First-principles data

Task: estimate the transition-state theory on rev-vdW-DF2//r2SCAN+rVV10 result for the reaction SiH3Cl → SiH3* + Cl* on dried amorphous SiO2, with strained, exposed Si and 1.4 free OH per nm² (1.45 nm² cell, gas at 10 Pa) (remark: this method missed its lab check on sticking probabilities; one patch of a glass that a learned potential made; the slab has a lower form).
Answer: log10 of the net rate per site in s⁻¹, ignoring competing reactions (150 °C) -2.6, log10 of the net rate per site in s⁻¹, ignoring competing reactions (250 °C) -2.1, log10 of the net rate per site in s⁻¹, ignoring competing reactions (350 °C) -1.6 and log10 of the net rate per site in s⁻¹, ignoring competing reactions (450 °C) -1.3

Q: What does transition-state theory on r2SCAN+rVV10 give for the reaction N-[C2H6ClSi]* + Ru(EtCp)2 → N-Ru(EtCp)* + [C2H6ClSi]EtCp (Ru(EtCp)2 = bis(ethylcyclopentadienyl)ruthenium) at a full inhibitor layer of dichlorodimethylsilane (bound by SiMe2Cl2 + H* → SiC2H6Cl* + HCl; 2.6 per nm²) on amorphous Si3N4 with surface densities of 4.3 NH2 and 4.3 NH per nm² (1.16 nm² cell, gas at 10 Pa) (remark: not checked against measurements; from a constrained structure, not a true saddle; its edge-sharing tetrahedra may be unusually reactive; one patch of a glass that a learned potential made; the final products' energy is unknown; the slab has a lower form; with estimated vibrations)?
A: The log10 of the net rate per site in s⁻¹, ignoring competing reactions (150 °C) is -65.7, the log10 of the net rate per site in s⁻¹, ignoring competing reactions (250 °C) is -53.4 and the log10 of the net rate per site in s⁻¹, ignoring competing reactions (350 °C) is -45.0.